DFT results

1. GaInNSb [R3m, no. 160]: MACE-MPA-0 (machine-learned potential) lowest ω_opt(Γ) (< 0 if imaginary) 59.66 cm^-1
2. BiLaNaI [P4/mmm, no. 123]: PET-OMat-S (machine-learned potential) lowest ω_opt(Γ) (< 0 if imaginary) 32.49 cm^-1
3. GaInTe₂ [P4/mmm, no. 123]: PW91 lowest ω_opt(Γ) (< 0 if imaginary) 38.52 cm^-1
4. WZ indium(III) arsenide, +0.75% shear strain between [1-100] and [11-20]: GFN1-xTB (tight binding) lowest ω_opt(Γ) (< 0 if imaginary) 13.90 cm^-1